First-principles data

Calculations on an In atom (neighbours O at 2.05, 2.07, 2.09 and 2.11 Å; nearest metal Zn at 2.83 Å; 2.69 Å from the defect) at interstitial H (charge +1; as a hydroxyl; nearest metals Ga at 2.3 Å, In at 2.6 Å, In at 2.7 Å, In at 2.9 Å and In at 2.9 Å) in amorphous In-Ga-Zn oxide (In:Ga:Zn = 2:3:1) with HSE06 on r²SCAN geometries (remark: such values missed their lab check, which had only other elements; a learned potential made the glass) yield a quadrupole coupling C_Q of ¹¹⁵In of -234 MHz and a field-gradient asymmetry η of 0.56.
With r²SCAN ΔSCF on r²SCAN+rVV10 geometries, we obtain for a Ti atom (bonded to 4 I, and to 2 O of the surface) of intact adsorbed TiI4 on a-HfO₂ functionalized with OH at 6.7 groups/nm² (surface coverage 0.84 nm⁻²) (remark: not checked against measurements; one small patch, and a learned potential made the glass; less sure for a transition metal in a compound) an initial-state part of the Ti 2p3/2 shift (relative to Ti bonded to 4 I in gaseous titanium tetraiodide) of -0.33 eV.